First-principles data

GLLB-SC predicts that a 2D sheet of ordered W0.5Mo0.5S0.5Se1.5 [Cm] (1 layer) has an average electron effective mass of 0.42 m₀.